Simulation summary

According to hybrid DFT (HSE06), the (1 0 0) surface of YTiGe (yttrium titanium germanide) [I4/mmm, no. 139] (thickness t = 4.0 Å) has a N(E) within ~0.2 eV of EF of 0.361 states/eV per atom, a near-EF spin polarization of 71.68 % and a largest local magnetic moment (spin contribution) of 1.319 μ_B.
According to DFT (PBEsol), the (101) surface of BaPd4Ge4 [I4/m] (8.3 Å film) has a N(E) within ~0.2 eV of EF of 0.397 states/eV per atom.
At the HISS level, the (0 0 1) surface of Co8Ga intermetallic [I4/mmm, no. 139] (thickness t = 5.2 Å) shows a N(E) within ~0.2 eV of EF of 0.154 states/eV per atom, a near-EF spin polarization of 17.01 % and a largest local magnetic moment (spin contribution) of 2.147 μ_B.
At the r²SCAN+SOC level, the (1 1 0) surface of AgCu2 intermetallic [I4/mmm, no. 139] (thickness t = 9.6 Å) shows a N(E) within ~0.2 eV of EF of 0.239 states/eV per atom.
At the DFT (PBEsol) level, the (110) surface of TiVC [I41md] (8.5 Å film) shows a N(E) within ~0.2 eV of EF of 0.810 states/eV per atom.
At the DFT (LDA) level, the (0 0 1) surface of TiGa intermetallic [I41/amd, no. 141] (thickness t = 4.8 Å) shows a N(E) within ~0.2 eV of EF of 1.421 states/eV per atom.
At the hybrid DFT (HSE06) level, LaPdAgSn2 intermetallic [P4/nmm, no. 129] shows a N(E) within ~0.2 eV of EF of 0.339 states/eV per atom.
According to hybrid DFT (HSE06), the (10-10) surface of Be2Ru intermetallic [P63/mmc, no. 194] (thickness t = 3.7 Å) has a N(E) within ~0.2 eV of EF of 0.384 states/eV per atom.